DFT results

Q: What does DFT (r2SCAN) give for the Mn-C pair (Mn on Al's site and C off-centre on a vacant Ni site) in NiAl (space group Pm-3m) (CsCl type structure, 108-site supercell, 1.90 Å apart, on lattice sites 2.48 Å apart, sharing 3 host neighbours, C beside 1 Ni and 3 Al)?
A: The Mn site moment, m(Mn) is 3.32 μ_B and the C site moment, m(C) is 0.13 μ_B.

Q: What does RPBE on r2SCAN geometries give for Mn migration by the interstitial mechanism in V2AlC (space group P63/mmc)?
A: The m_Mn, lowest-energy state is 1.65 μ_B.

Q: What does DFT-PBEsol give for the solute Mn on the (111) surface of Rh (space group Fm-3m) (unreconstructed, with the B step (close-packed, with a triangular microfacet), on the vicinal (332) surface with terraces 12.3 Å wide, one Mn per 8.0 Å of step, with Mn in place of a top-layer Rh atom in the terrace's middle)?
A: The Mn site moment, m(Mn) is 3.5 μ_B.

Task: estimate the optB86b-vdW on r2SCAN geometries result for vacancy-assisted Mn migration in V2N (space group #162) (substituting for V, as a complex with a vacant V site).
Answer: transition-state manganese magnetic moment 0 μ_B